Formula; Symmetry; Case; Theory; Remark; Result
monoclinic ZnGaInO4; P2/m; Mn_{Ga} defect, Ga and Zn ordered in rows, charge +2, spin 1, about Cs symmetry, nucleus: In with 6 O at 2.15 to 2.34 Å, 3.61 Å from the atom with the most spin; PBEsol on HSE06 geometries; -; "e²Qq/h of ¹¹⁵In 223 MHz; Voronoi spin population of the atom 0.004 electrons"
bixbyite In2O3; -; V_{In} defect, charge +1, spin 1, on the In site with 6 O at a mean 2.19 Å, about C1 symmetry, nucleus: In with 5 O at 2.10 to 2.19 Å, 4.58 Å from the atom with the most spin, mean of 2 alike; hybrid DFT (HSE06); "a lower, rearranged state exists; the state is in doubt"; "e²Qq/h of ¹¹⁵In 292 MHz; asymmetry parameter of the electric-field-gradient (EFG) tensor 0.22; Voronoi spin population of the atom -0.001 electrons; integrated s spin density inside the atomic PAW sphere -0.001 electrons; atomic p spin population ρ_p (PAW sphere) -0.001 electrons; d-orbital spin population in the atom's PAW sphere 0.001 electrons"